Calculated properties

compound & symmetry & case & theory & remark & result \\
\hline
IrSi & Pnma & V_Si & GGA-PBEsol & the same calculation in r2SCAN missed its lab check on diffusion in compounds; the perfect crystal would probably distort at 0 K; the crystal distorts easily, so it may depend on the cell; may not be converged with the cell's size & activation energy Q for diffusion ∥ b, defect formation energy plus migration barrier, stoichiometric compound at 300 °C 3.27 eV \\
Rh2Si & Pnma & Rh-Si divacancy & RPBE & the same calculation in r2SCAN missed its lab check on diffusion in compounds; a lower path may exist & activation energy for diffusion along c (formation + migration), stoichiometric crystal at 300 °C 3.76 eV \\
Al3Ni5 & Cmmm & Ni_i, with the a axis shorter than b & GGA-PBEsol & the same calculation in r2SCAN missed its lab check on diffusion in compounds & activation energy for diffusion along c (formation + migration), stoichiometric crystal at 300 °C 4.14 eV \\
RhSi & Pnma & Rh-Si divacancy & r²SCAN & this method missed its lab check on diffusion in compounds; a lower path may exist & activation energy for diffusion along c (formation + migration), stoichiometric crystal at 300 °C 5.55 eV \\
AlIr & Pm-3m & Al_i & GGA-PBEsol & the same calculation in r2SCAN missed its lab check on diffusion in compounds; pairs of vacancies form at almost no cost in this crystal; a lower path may exist & sum of defect formation energy and migration barrier, stoichiometric crystal at 300 °C 8.89 eV \\
Si2Ti & Cmcm & V_Si & r²SCAN & this method missed its lab check on diffusion in compounds & activation energy for diffusion along c (formation + migration), stoichiometric crystal at 300 °C 1.18 eV \\
Ru2Si & Pnma & interstitial Si & RPBE & the same calculation in r2SCAN missed its lab check on diffusion in compounds; a lower path may exist & activation energy for diffusion along c (formation + migration), stoichiometric crystal at 300 °C 3.64 eV \\
NiSi2 & Fm-3m & V_Ni & GGA-PBEsol & the same calculation in r2SCAN missed its lab check on diffusion in compounds; which defect holds an off-stoichiometry is unsure & sum of defect formation energy and migration barrier, stoichiometric crystal at 300 °C 3.03 eV \\